r2SCAN+rVV10 run on CeLa₂Se₆Tl₃ (C2/m) finished: electron effective mass m* = 11.00 m_e
r2SCAN+rVV10 run on AtCeO (P4/nmm) finished: electron effective mass m* = 4.80 m_e
r2SCAN+U run on Bi₂NiO₆Pb (R3) finished: electron effective mass m* = 2.60 m_e
r²SCAN run on K3InF4 (Pmn21) finished: electron effective mass m* = 1.10 m_e
r²SCAN run on As₃HfO₁₂Ta (R3c) finished: electron effective mass m* = 1.90 m_e
r²SCAN run on NaLiCd2Cl6 (R3) finished: electron effective mass m* = 0.46 m_e
r2SCAN+rVV10 run on Ba(OH)₂·H₂O (Pmc2₁) finished: electron effective mass m* = 0.50 m_e
r2SCAN+rVV10 run on K₃La₃S₈U (R3̄m) finished: electron effective mass m* = 3.00 m_e
r²SCAN run on YIrZn4 (F-43m) finished: electron effective mass m* = 1.50 m_e
r2SCAN+rVV10 run on C13H10N2O6S (P-1) finished: electron effective mass m* = 6.50 m_e
r²SCAN run on BiAlCrO6 (P42nm) finished: electron effective mass m* = 5.20 m_e
r2SCAN+U run on AgCsF₅Ni (Imma) finished: electron effective mass m* = 1.10 m_e